Computed values

compound & space group & functional & remark & result \\
\hline
ordered ZrIBr$_{0.25}$Cl$_{0.75}$ & P1 & r²SCAN+D3(BJ) & - & density 5.086 g/cm^3; mean nearest-neighbor separation 2.740 Å; cell parameter a 7.163 Å; unit cell dimension b 7.433 Å; lattice parameter c 7.648 Å; avg. distance from Cl to its 3 NNs 2.651 Å \\
VMoCu10 & C2/m & DFT (r2SCAN) & doubtful & density 8.778 g/cm^3; mean nearest-neighbor separation 2.524 Å; cell parameter a 7.577 Å; unit cell dimension b 7.291 Å; lattice parameter c 5.684 Å; lattice angle β of the conventional cell 109.5 ° \\
ordered Sr$_{0.5}$Ca$_{0.5}$MoO$_{4}$ & I$\bar{4}$ & DFT (r2SCAN) & - & density 4.473 g/cm^3; mean nearest-neighbor separation 1.902 Å; cell parameter a 5.332 Å; lattice parameter c 11.69 Å; avg. distance from Sr to its 8 NNs 2.562 Å; avg. distance from Ca to its 8 NNs 2.500 Å \\
W2Te3Se3 & P-1 & r²SCAN+rVV10 & - & density 8.706 g/cm^3; mean nearest-neighbor separation 2.660 Å; cell parameter a 6.853 Å; unit cell dimension b 6.975 Å; lattice parameter c 8.811 Å; avg. distance from Te to its 2 NNs 2.789 Å \\
Ag$_{2}$RhI$_{6}$ & R$\bar{3}$ & r²SCAN+D3(BJ) & - & density 6.242 g/cm^3; mean nearest-neighbor separation 2.746 Å; cell parameter a 7.204 Å; lattice parameter c 19.18 Å; avg. distance from Ag to its 6 NNs 2.975 Å \\
BaSrLa2Co4O10 & I4/mmm & DFT (r2SCAN) & doubtful: the cells may be in different spin or electronic states, so their differences needn't come from the stated change & density 6.335 g/cm^3; mean nearest-neighbor separation 2.120 Å; cell parameter a 5.538 Å; lattice parameter c 15.36 Å; avg. distance from Ba to its 12 NNs 2.931 Å; avg. distance from Sr to its 12 NNs 2.916 Å \\
Ba$_{2}$SrMnS$_{6}$ & Fm$\bar{3}$m & DFT (PBEsol) & - & density 4.062 g/cm^3; mean nearest-neighbor separation 2.561 Å; cell parameter a 9.989 Å; nearest-neighbor distance averaged over S atoms 2.257 Å \\
Ta$_{3}$Ti$_{2}$WRu$_{6}$ & Imm2 & DFT (r2SCAN) & - & density 13.04 g/cm^3; mean nearest-neighbor separation 2.633 Å; cell parameter a 4.289 Å; unit cell dimension b 6.642 Å; lattice parameter c 12.77 Å; avg. distance from Ta to its 8 NNs 2.699 Å \\
ordered Cs$_{0.5}$Rb$_{0.5}$NaSe$_{0.25}$S$_{0.75}$ & I4mm & hybrid DFT (HSE06) & - & density 3.233 g/cm^3; mean nearest-neighbor separation 3.083 Å; cell parameter a 6.790 Å; lattice parameter c 15.68 Å; avg. distance from S to its 4 NNs 2.841 Å; avg. distance from Se to its 4 NNs 2.931 Å \\
V$_{2}$Fe$_{4}$Ni$_{5}$Pt & I4mm & DFT (PBEsol) & - & density 9.871 g/cm^3; mean nearest-neighbor separation 2.492 Å; cell parameter a 3.552 Å; lattice parameter c 21.70 Å; avg. distance from Pt to its 12 NNs 2.579 Å; avg. distance from Ni to its 12 NNs 2.517 Å \\
ordered Sr$_{1.75}$Ca$_{0.25}$Ni & P1 & DFT (r2SCAN) & - & density 3.385 g/cm^3; mean nearest-neighbor separation 2.742 Å; cell parameter a 7.942 Å; unit cell dimension b 7.943 Å; lattice parameter c 8.168 Å; avg. distance from Ca to its 3 NNs 2.946 Å \\
VFe$_{2}$S$_{4}$ & Pm & DFT (r2SCAN) & - & density 4.361 g/cm^3; mean nearest-neighbor separation 2.213 Å; cell parameter a 8.801 Å; unit cell dimension b 3.219 Å; lattice parameter c 8.878 Å; lattice angle β of the conventional cell 118.3 ° \\
HfSnO$_{4}$ & Pnc2 & hybrid DFT (HSE06) & - & density 8.351 g/cm^3; mean nearest-neighbor separation 2.026 Å; cell parameter a 5.209 Å; unit cell dimension b 4.834 Å; lattice parameter c 5.705 Å; avg. distance from Sn to its 6 NNs 2.070 Å \\
PdFe$_{4}$Ni$_{2}$ & P$\bar{1}$ & DFT (r2SCAN) & - & density 8.752 g/cm^3; mean nearest-neighbor separation 2.511 Å; cell parameter a 4.365 Å; unit cell dimension b 4.486 Å; lattice parameter c 4.536 Å; avg. distance from Fe to its 12 NNs 2.580 Å \\
Hf2TeSe & Pc & DFT (r2SCAN) & - & density 10.93 g/cm^3; mean nearest-neighbor separation 2.763 Å; cell parameter a 5.201 Å; unit cell dimension b 5.194 Å; lattice parameter c 6.851 Å; lattice angle β of the conventional cell 112.3 ° \\
P2S3 & Pnma & r²SCAN+D3(BJ) & - & density 2.584 g/cm^3; mean nearest-neighbor separation 2.132 Å; cell parameter a 10.89 Å; unit cell dimension b 3.328 Å; lattice parameter c 11.22 Å; avg. distance from P to its 3 NNs 2.250 Å \\
ordered Cd$_{0.75}$Hg$_{0.25}$As$_{2}$ & C222 & DFT (r2SCAN) & - & density 6.150 g/cm^3; mean nearest-neighbor separation 2.536 Å; cell parameter a 11.39 Å; unit cell dimension b 11.41 Å; lattice parameter c 4.726 Å; avg. distance from Cd to its 4 NNs 2.729 Å \\
Zr$_{3}$ScCo$_{8}$Al$_{4}$ & Pm$\bar{3}$m & DFT (r2SCAN) & - & density 6.763 g/cm^3; mean nearest-neighbor separation 2.558 Å; cell parameter a 6.041 Å; avg. distance from Zr to its 8 NNs 2.657 Å; avg. distance from Sc to its 8 NNs 2.733 Å \\
Co$_{3}$RhTe$_{4}$Br$_{4}$ & R3m & r²SCAN+rVV10 & - & density 6.429 g/cm^3; mean nearest-neighbor separation 2.516 Å; cell parameter a 7.265 Å; lattice parameter c 18.81 Å; avg. distance from Co to its 6 NNs 2.516 Å; avg. distance from Rh to its 6 NNs 2.588 Å \\
Sn3Ge2 & Imm2 & DFT (r2SCAN) & - & density 5.557 g/cm^3; mean nearest-neighbor separation 2.627 Å; cell parameter a 4.392 Å; unit cell dimension b 22.05 Å; lattice parameter c 6.188 Å; avg. distance from Ge to its 4 NNs 2.600 Å \\
Sr8Te3SeH8 & C2/m & hybrid DFT (HSE06) & - & density 4.407 g/cm^3; mean nearest-neighbor separation 2.661 Å; cell parameter a 11.64 Å; unit cell dimension b 11.64 Å; lattice parameter c 7.127 Å; lattice angle β of the conventional cell 114.0 ° \\
Na2Li2ZrS4 & C2/m & hybrid DFT (HSE06) & - & density 2.456 g/cm^3; mean nearest-neighbor separation 2.487 Å; cell parameter a 13.31 Å; unit cell dimension b 3.833 Å; lattice parameter c 9.679 Å; lattice angle β of the conventional cell 130.1 ° \\
ZrTaC & P2/m & DFT (r2SCAN) & - & density 10.17 g/cm^3; mean nearest-neighbor separation 2.207 Å; avg. distance from Zr to its 3 NNs 2.323 Å; avg. distance from Ta to its 3 NNs 2.173 Å \\
V3CrPt12 & Im-3m & DFT (PBEsol) & - & density 18.29 g/cm^3; mean nearest-neighbor separation 2.721 Å; cell parameter a 7.732 Å; avg. distance from V to its 12 NNs 2.729 Å; avg. distance from Cr to its 12 NNs 2.749 Å \\